First-principles data

| compound | space group | system | method | remark | result |
|---|---|---|---|---|---|
| Ru(PF3)5* dissociation into Ru(PF3)4* and PF3* on Ru(0001) with 5.7 preadsorbed NH per nm² | - | slab area 1.59 × 10⁻¹⁴ cm² per cell | RPBE//rev-vdW-DF2 | only an estimate, as no saddle converged | energy of the transition state relative to the gas-phase reactant 1.74 eV |
| monoclinic ZrO2 | P21/c | C on O's site next to Sr on Zr's site, charge -1, spin 1/2, on the O site with 3 Zr at a mean 2.09 Å, about C1 symmetry, nucleus: Zr with 7 O at 2.05 to 2.27 Å, 3.13 Å from the atom with the most spin | hybrid DFT (HSE06) | the isotropic part is numerically unsure by about 3 MHz; the isotropic part lacks core polarization | principal ⁹¹Zr hyperfine value (smallest in size) -12.8 MHz; principal ⁹¹Zr hyperfine value (middle in size) -13.4 MHz; principal ⁹¹Zr hyperfine value (largest in size) -19.2 MHz |
| the reaction Ir(MeCp)(chd)* → Ir(cyclo[C(CH2)CHCHCHCH])(chd)* + H* on Ir(211) precovered with 7.7 CO per nm² | - | 1.82 nm² cell, chd: 1,3-cyclohexadiene | optB88-vdW//rev-vdW-DF2 | the same calculation in rev-vdW-DF2 missed its lab check on clean surfaces' barriers; an adsorbate's ring lies on the surface, and has nearly left its metal | activation barrier from the adsorbed reactant 0.61 eV |
| wurtzite ZnO with Al on 4.17% of the cation sites and compensating vacancies on 2.08% of the cation sites | - | stress-free, one quasi-random Zn45Al2O48 cell | DFT (r2SCAN) | - | lattice constant a 3.228 Å; lattice constant c 5.196 Å |
| O vacancy with added N near the amorphous HfO2/amorphous SiO2 interface (model 2) | - | 0.3 Å deep in a-HfO2, measured from interface 1 | hybrid DFT (HSE06) | one site in one model; a metastable level; the passivant doesn't stay bonded at the defect; a nearby site is lower; a lower state of another sort isn't counted; includes a wider rearrangement of the stack; its depth differs with its charge; this method missed its lab check | transition level above valence band of amorphous HfO2 (+4/+3) 1.55 eV |
| Ni3Al | Pm-3m | Cu3Au-type (L1_2), tensile loading in the [111] direction, zero transverse and shear stresses | DFT (PBEsol) | past the first instability in PBEsol | strain energy (at 27.5% tensile strain) 483.9 meV/atom; strain energy (at 30% tensile strain) 542.4 meV/atom |
| the aqueous cleavage of the Si-N bond of Si(NH2)2(OH)-N(SiH3)2 (a cluster model of silicon nitride) by HF with H3PO4 | - | 3 further explicit waters, etchant at 1 mol/L, its parts already together, associative path | ωB97M-V/C-PCM//B3LYP-D4 | this method missed its lab check | Gibbs energy of the seventh transition state relative to the separated reactants (Si-N breaks, 25 °C) -31.1 kJ/mol; Gibbs energy of the product complex relative to the separated reactants (25 °C) -87.0 kJ/mol |
| rutile GeO2 | - | Au atom occupying a Ge lattice site, charge -1, spin 1, about D2h symmetry, nucleus: O with 2 Ge at 1.81 Å and 1 Au at 2.07 Å, 2.07 Å from the atom with the most spin, mean of 2 alike | DD-PBE0 on HSE06 geometries | - | isotropic ¹⁷O hyperfine coupling a -71.6 MHz; axial ¹⁷O hyperfine coupling b (A∥ = a + 2b) -10.2 MHz; quadrupole coupling eQVzz/h of ¹⁷O 8.31 MHz; net spin on the atom (in its Voronoi cell) 0.120 electrons |
| bare Ag(111) surface | - | ordered monolayer of the alkyne C10H18 (R-C≡CH → RCC* + ½ H2, R = octyl), grafting density 5.56 molecules/nm², 2 per simulation cell | rev-vdW-DF2 | this kind of calculation missed its lab check | monolayer thickness (from the uncoated surface's top atom to the molecules', not counting H) 12.6 Å |
| AlN(0001) with OH (θ = 3/4) and H2O (θ = 1/4) coadsorbed on separate top-layer Al atoms | - | Br atom (no bond to the surface; accepting 3 H bonds from O) of reacted HBr (split into Br (with no bond to the surface) and H (on O)), coverage 1.00 × 10¹⁴ cm⁻² | r²SCAN+rVV10 | the slab has an unscreened polarization field; the surface is metastable, as it has a lower form; other products may be lower | shortest hydrogen-bond length from H to its acceptor (accepted from O) 2.01 Å; height above the adsorbate-free surface's top heavy atom 2.2 Å |
| bare wurtzite ZnO(10-10) | - | etch step SF4(g) → F (on 2 Zn) + SF3 (on 1 O) (SF4 breaking its S-F bond), 1.34 nm² cell | r²SCAN+rVV10 | the saddle covers only a later part of the step; charges from the smooth valence density | total Bader charge of the atoms that came from the gas (at the transition state) -0.29 e |
| amorphous 1:1:2 indium-gallium-zinc oxide | - | O atom (bonded to 1 In and 3 Zn; 2.62 Å from the defect) at an O vacancy holding one H (charge -1; as H on metal; the missing O was bonded to 2 In and 2 Zn; nearest metals Zn at 1.7 Å, Zn at 2.0 Å, In at 2.1 Å, In at 2.1 Å and In at 3.1 Å) | DFT (r2SCAN) | not checked against measurements; a learned potential made the glass; it may ionize in a larger cell; metals trap two of the electrons, and in HSE06 such forms are almost never as stable as charge +1; without the cell's charged background, about 0.2 eV higher per unit of positive charge; with the core hole its sign may differ | initial-state O 1s binding-energy shift (relative to its element's mean in the defect-free film) -0.10 eV; initial-state O 1s binding-energy shift (relative to the same atom without the defect) -0.43 eV |
| Al2O3 on SiO2/Si(001) | - | Si atom (bonded to 3 Si at 2.40 to 2.46 Å; 0.0 Å from the defect's centre; 0.2 Å into the Si from the Si/SiO2 interface at the channel's upper face) at a Si dangling bond (backed by three Si) (charge -1; 0.2 Å into the Si from the Si/SiO2 interface at the channel's upper face) in a stack | HSE06 ΔSCF | atoms' shifts narrowly missed their lab check; one small model of the interface; the frozen core made Si's shifts 12% too large in test molecules | core-level Si 2p binding-energy shift (relative to the mean line inside the Si without the defect) -1.24 eV |
| reaction CO2* → CO* + O* on Ni-terminated δ-Ni2Si(100) (axes b < a < c) precovered with 5.7 CO per nm² | - | slab area 1.05 × 10⁻¹⁴ cm² per cell | r²SCAN+rVV10//rev-vdW-DF2 | the same calculation in rev-vdW-DF2 missed its lab check on clean surfaces' barriers; the layer rearranges into a higher form than its reference, and a lower one may exist | activation barrier from the adsorbed reactant 0.62 eV; reverse activation barrier from the separately adsorbed products 1.51 eV; energy of the transition state relative to the gas-phase reactant 0.31 eV |
| amorphous In-Ga-Zn oxide (In:Ga:Zn = 5:1:6) | - | In atom (with a share of the trapped electrons; neighbours O at 2.08, 2.20, 2.24 and 2.25 Å; nearest metal Zn at 2.71 Å; 2.08 Å from the defect) at an O vacancy (charge 0; the missing O was bonded to 3 In and 1 Zn; nearest metals Zn at 1.6 Å, In at 2.1 Å, In at 2.3 Å, In at 2.8 Å and In at 2.9 Å) | HSE06 on r²SCAN geometries | such values missed their lab check, which had only other elements; a learned potential made the glass | quadrupole coupling C_Q of ¹¹⁵In -259 MHz; field-gradient asymmetry η 0.71 |
| zircon-type ZrSiO4 | - | Y-Y pair (Y_Zr–Y_Zr), lowest-energy structure taken separately for each charge | DD-r²SCAN | the pair may not be bound; not checked against measurements | transition level above valence band (-1/-2) 1.45 eV; pressure coefficient of the transition level's height above the valence band (-1/-2) 0 meV/GPa; pressure coefficient of the transition level's depth below the conduction band (-1/-2) 27 meV/GPa |
| Mo(110) with 8.0 F per nm² on its terrace | - | etch step *MoF5 + *F → MoF6(g) (the Mo is an adatom, and takes F from the terrace), 1.12 nm² cell | rev-vdW-DF2//r²SCAN+rVV10 | not checked against measurements; the product is barely a minimum | reaction energy (to the adsorbed products, before desorption) 1.14 eV; desorption energy of the gaseous product 2.68 eV |
| O vacancy near the o-Hf0.5Zr0.5O2(100)/a-Al2O3 interface | - | distance to interface 1 = 3.4 Å, in a-Al2O3, Al coordination number 3 | hybrid DFT (HSE06) | one site in one model | net spin moment (charge state +1) 1 μB; shortest distance across the vacancy, Al-Al (charge state +1) 2.94 Å; largest Hirshfeld spin of one atom, on Al (charge state +1) 0.34 μB |
| SiO2 on the polar faces of GaN | - | Si atom (bonded to 3 O at 1.62 to 1.65 Å and 1 Ga at 2.49 Å; 2.9 Å from the defect's centre; 1.7 Å into the amorphous SiO2 from the interface at the Ga face (0001) of GaN) at an O vacancy with added H (charge -1; 0.9 Å into the amorphous SiO2 from the interface at the Ga face (0001) of GaN) in a stack | r²SCAN ΔSCF on HSE06 geometries | atoms' shifts narrowly missed their lab check; one small model of the interface; atoms move off their sites; the frozen core made Si's shifts 12% too large in test molecules | core-level Si 2p binding-energy shift (relative to the same atom without the defect) -1.34 eV |
| α-quartz SiO2 | P3221 | Mg-Li pair (Mg_Si–Li_i), charge +1, spin 1, about C2 symmetry, nucleus: Si with 4 O at 1.59 to 1.68 Å, 1.68 Å from the atom with the most spin, mean of 2 alike | hybrid DFT (HSE06) | the ground state is unsure; the isotropic part lacks core polarization | principal ²⁹Si hyperfine value (smallest in size) 15.8 MHz; principal ²⁹Si hyperfine value (middle in size) 16.9 MHz; principal ²⁹Si hyperfine value (largest in size) 17.5 MHz |
| isolated Mg atom adsorbed at the B-type ledge of Pd(111) (triangular microfacet geometry) | - | - | r²SCAN+rVV10 | the slab's magnetism may be an artefact | energy at the step's foot relative to the terrace -0.735 eV |
| vacuum-separated HfO2 (110) slab containing 2 cation planes and constructed from the tetragonal structure (space group P42/nmc) | - | indexed to lattice parameters 3.6, 3.6 and 5.2 Å, clean slab with relaxed in-plane lattice vectors, areas of the bulk-truncated slab | r²SCAN+rVV10 | not checked against measurements; the film left that phase as it relaxed, and what it became depends on the search | excess energy per surface area (mean of both faces, relative to the crystal) 0.988 J/m²; energy relative to the bulk monoclinic (P21/c) phase 929.3 meV per cation; magnitude of the difference between its faces' vacuum levels 0.00 eV |
| Co substituting for Cu at the coincidence interface of Al-terminated θ-CuAl2(001) with Ta-terminated WC-type TaN(0001) | - | one solute atom per 1.08 nm², matched at 3:15 surface cells, rotated by 15°, TaN strained by 0.1% and -3.7% | DFT (r2SCAN) | this method missed its lab check; an idealized interface, with no sites tried inside the TaN; the host has moments that may be an artifact; the conductor would break within itself first; the fracture surfaces are metastable | Rice-Wang change in the work of separation per solute atom (negative if embrittling) (solute on the CuAl2 fracture surface) 0.16 eV; change in the work of separation per area (solute on the CuAl2 fracture surface) 0.02 J/m² |
| interstitial B at the coincidence interface of tetragonal WSi2(110) with Si-terminated 3C-SiC(111) | - | one solute atom per 0.71 nm², matched at 4:9 surface cells, rotated by 0.2°, SiC strained by -1.7% and -2.5% | DFT (PBEsol) | not checked against measurements; an idealized interface, with no sites tried inside the SiC | segregation energy from an interstitial site in bulk WSi2 (negative if bound) (most stable site) -2.11 eV |
| bare Ni(111) surface | - | ordered monolayer of the sulfonic acid C12H26O3S (R-SO3H → RSO3* + ½ H2, R = dodecyl), grafting density 3.85 molecules/nm², 1 per simulation cell | BEEF-vdW on rev-vdW-DF2 geometries | not checked against measurements | reaction energy per molecule (from the uncoated surface and the gas, negative if favourable) -1.22 eV; work function of the uncoated surface 5.28 eV |
| gas-phase reaction MoO2(acac)2 + Si(NH2)3 → MoO(acac)2 + Si(O)(NH2)3 | - | second reactant: a molecular model of a K centre, which is a threefold Si with an unpaired electron; surface modeled: silicon nitride; acac: acetylacetonate | ωB97X-D3(BJ) | - | Mo-O distance (reacting bond in the first reactant) 1.67 Å; Mo-O Mayer bond order (reacting bond in the first reactant) 2.04; Hirshfeld charge on the Mo in the first reactant 0.93 e |
| 1T-HfS2 | P-3m1 | Pt on Hf's site | r²SCAN+rVV10 | - | distance from the Pt atom to its nearest neighbour, S (charge 0) 2.43 Å; displacement of the Pt atom from the lattice site (charge 0) 0.00 Å; distance from the Pt atom to its nearest neighbour, S (charge -1) 2.42 Å; displacement of the Pt atom from the lattice site (charge -1) 0.00 Å; distance from the Pt atom to its nearest neighbour, S (charge -2) 2.40 Å; displacement of the Pt atom from the lattice site (charge -2) 0.07 Å |
| interstitially incorporated Ir in amorphous HfAl2O5 | - | charge q = +1, average of all cells | DFT (r2SCAN) | a learned potential made the glass; an electronic state is unsure | Bader charge of Ir (at the transition state of migration) 0.39 e; net spin moment (at the transition state of migration) 1 μB; distance from Ir to its nearest atom (at the transition state of migration) 1.99 Å; strain energy of the glass (at the transition state of migration) 2.40 eV |
| MgO | - | Ag atom occupying a Mg lattice site, charge +2, spin 1/2, about D4h symmetry, nucleus: O with 5 Mg at 2.11 to 2.13 Å and 1 Ag at 2.17 Å, 2.17 Å from the atom with the most spin, mean of 2 alike | r²SCAN on HSE06 geometries | in a test radical the isotropic part was over 25% off the all-electron value | isotropic ¹⁷O hyperfine coupling a -63.9 MHz; axial ¹⁷O hyperfine coupling b (A∥ = a + 2b) -39.1 MHz |
| HfF4(100) surface with one added formula unit of HfF4 | - | reaction Hf(OCH3)2* + F* + Si(CH3)3(OCH3)(g) → Hf(OCH3)3* + SiF(CH3)3(g) at the added Hf atom (originally bonded to 6 F), periodic surface cell, 1.52 nm² in area | r²SCAN+rVV10 | not checked against measurements | reaction energy of the ligand's uptake -0.36 eV |
| the gas-phase ligand exchange Mo(CH3)3F3 + Al(CH3)3 → Mo(CH3)4F2 + Al(CH3)2F | - | - | CCSD(T)//ωB97X-D3(BJ) | not checked against measurements | reaction enthalpy at 298 K -91.0 kJ/mol |
| capacitor at V = 0 (film: wurtzite Al0.67Sc0.33N (0001), both electrodes: TiN (111) with Ti termination) | - | 8 ML (cation planes), minority cation in zigzag chains, rocksalt TiN strained in-plane to the film, sharp interfaces, single domain, interfacial metal layer of the top electrode replaced by Mo, P pointing away from the top interface | PBEsol on r²SCAN+rVV10 geometries | the same calculation in HSE06 missed its lab check; the electrode is strained by up to 5.6%; an electrode reconstructed | electron barrier (interface that the polarization points away from) 0.67 eV; electron barrier (interface that the polarization points toward) 1.42 eV; hole barrier (interface that the polarization points away from) 2.21 eV; hole barrier (interface that the polarization points toward) 1.46 eV |